CdSnSiO5 in C2/c, -2.4% [001] uniaxial strain | HSEsol | computed energy band gap: 4.14 eV
In3Al2P3As2 in Imm2, +2% biaxial strain in the (001) plane | SCAN | computed energy band gap: 1.12 eV
CdHgZn2S4 in Cm | optB88-vdW+U | computed energy band gap: 1.01 eV
CsSbO2 in C2/c | DFT-r2SCAN | computed energy band gap: 2.73 eV
TiVMoCo in Imm2 | DFT-HSE06 | computed energy band gap: 0.00 eV
Ti3RuPd4 in P4/mmm | DFT-HSE06 | computed energy band gap: 0.00 eV
half-Heusler TiPtGe, -1% [111] uniaxial strain | PBEsol+DMFT | computed energy band gap: 0.81 eV
Mg3Cd2HgTe6 in P3m1 | DFT-HSE06 | computed energy band gap: 1.41 eV
HfZrRh2P2 in R3m | HSEsol | computed energy band gap: 1.78 eV
ZrFe4Au in F-43m | HISS | computed energy band gap: 0.00 eV
BaIr2Si2 in I4/mmm | DFT-HSE06 | computed energy band gap: 0.00 eV
SnPtS4 in P2/m | DFT-r2SCAN (remark: doubtful: the gap is so narrow that the bands may be crossed or inverted) | computed energy band gap: 0.04 eV
Sr3Al2O6 (tristrontium aluminate) in I4/mmm, (001) biaxial strain, ε = +0.8% | B3PW91 | computed energy band gap: 3.94 eV [lab value: unstrained Sr3Al2O6 (Pa-3): band gap = 6.3 eV]
Ra2BaSr3Se6 in Cm | DFT-r2SCAN | computed energy band gap: 2.52 eV
Mg2HgBe2S5 in I-4m2, at 1.5 GPa | HSEsol | computed energy band gap: 3.07 eV
MoB2 (molybdenum diboride) in I4_1/amd, at the lattice parameters of TaB2 | optB88-vdW | computed energy band gap: 0.00 eV [lab value: unstrained MoB2 (hexagonal, P6/mmm): band gap = 0 eV (metallic, no gap)]